DFT-HSE06 gives Ti5Se4 (I4/m) an average volume per atom of 18 Å³ per atom.
PBEsol+D3(BJ) gives ZnCu2SiTe3S (Pc) a directional harmonic mean hole mass ⟨1/m_h*⟩⁻¹ of 0.288 m_0.
DFT-PBEsol predicts that y-YPS (-1% equibiaxial strain in (010)) has an energy relative to the unstrained structure of 1.532 meV atom⁻¹ and a mean in-plane normal stress in the tension-positive convention of -1.720 GPa.
DFT-r2SCAN predicts that TiNi4Zn2Ge (P4/mmm) has a calculated density of 8.346 g/cm3, a ⟨d_NN⟩ of 2.489 Å, a lattice parameter a of 4.110 Å, a unit-cell edge length c of 5.724 Å and a mean Ti-site bond distance (CN = 14) of 2.688 Å.
PET-OMat-S+D3(BJ) (machine-learned potential) predicts that CaPS3 (R-3) has a bulk modulus B of 27 GPa.
DFT-HSE06 predicts that ZnLuAlSe4 (I-4) (at p = 1 GPa) has a calculated energy gap of 2.8 eV.
BEEF-vdW gives Os3Pd4 (C2/m) (fixed Fe3Pd4 cell) an electronic DOS in a window of about ±0.2 eV centered on the Fermi energy of 1.081 states/eV per atom.
r2SCAN+D3(BJ)-ATM gives Sc3Ga2Al2N7 (R3m) (uniaxial strain ∥ [11-20]: -1.2%) a directional harmonic mean hole mass ⟨1/m_h*⟩⁻¹ of 0.627 m_0, an energy relative to the unstrained structure of 1.827 meV atom⁻¹ and an applied uniaxial stress (σ > 0 for tension) of -5.011 GPa.
DFT-PBEsol gives Cu5Zn4Sn (P4/mmm) (remark: without LO-TO splitting) a highest-frequency Γ mode without LO–TO splitting of 204 cm^-1.
DFT-PBEsol gives HfZrO2Se2 (Pmm2) an average volume per atom of 20 Å³ per atom.
PBE0 predicts that O1-NiO2 (P-3m1) (started as C2/m) (remark: doubtful: it includes the strain energy of another functional's geometry) has a ΔE (vs. P-3m1 phase) of 0.17 meV atom⁻¹.
DFT-r2SCAN gives CrRh6Sn (P4/mmm) an electronic DOS in a window of about ±0.2 eV centered on the Fermi energy of 0.816 states/eV per atom, a spin polarization near E_F of 24.42 % and a maximum atom-resolved spin moment of 2.284 μB.
DFT-PBEsol predicts that PbSnZnSe3 (P3m1) has an enthalpy of formation of -0.4 eV per atom.
r2SCAN+D3(BJ) predicts that Hf2TaSe4Te2 (C2/m) (applied [010]–[001] shear of +0.75%) has an electronic DOS in a window of about ±0.2 eV centered on the Fermi energy of 0.339 states/eV per atom, an energy relative to the unstrained structure of 0.144 meV atom⁻¹ and a tangential stress of 0.237 GPa.
DFT-PBEsol predicts that Y2AuMg (Fm-3m) (+2% (111) biaxial strain, out-of-plane dimension fixed) has an electronic DOS in a window of about ±0.2 eV centered on the Fermi energy of 0.875 states/eV per atom, an average Fermi velocity of 3.271 10⁵ m/s, an energy relative to the unstrained structure of 8.500 meV atom⁻¹ and a mean in-plane normal stress in the tension-positive convention of 2.788 GPa.
MACE-MPA-0 (machine-learned potential) gives Ag3NbSeTe3 (Ima2) (ordering with Cm symmetry, 42% of pairs unlike) a v_t (polycrystal) of 1.382 km s⁻¹ and a Debye temperature Θ_D from the average sound velocity of 142.8 K.
r2SCAN+rVV10 predicts that ZnPbO3 (R32) has an enthalpy of formation of -1.3 eV per atom.
DFT-HSE06 predicts that ZrVO4 (P2/c) (ferromagnetic) has a magnetic moment per atom of 0.2 Bohr magnetons per atom.
TASK gives Rb4IrS4 (C2/m) (fixed Cs4IrS4 cell) a magnetic moment per atom of 0.3 Bohr magnetons per atom.
DFT-r2SCAN predicts that Zn2ScAl3O8 (Cm) has an average volume per atom of 10 Å³ per atom.
vdW-DF2 predicts that SiCl3 (R-3) has an electron band mass of 1.37 m_0.
DFT (LDA) gives PdAg3Au3In5 (P3m1) an enthalpy of formation of -0.1 eV per atom.
DFT-r2SCAN predicts that Mn2Fe3Pd2 (I4mm) (remark: doubtful: the cells may be in different spin or electronic states, so their differences needn't come from the stated change) has a magnetic moment per atom of 1.8 Bohr magnetons per atom.
rev-vdW-DF2 predicts that Ta3MoSe8 (Imm2) (uniaxial strain ∥ [100]: -1%) has an electronic DOS in a window of about ±0.4 eV centered on the Fermi energy of 0.611 states/eV per atom, an energy relative to the unstrained structure of 1.075 meV atom⁻¹ and an applied uniaxial stress (σ > 0 for tension) of -1.465 GPa.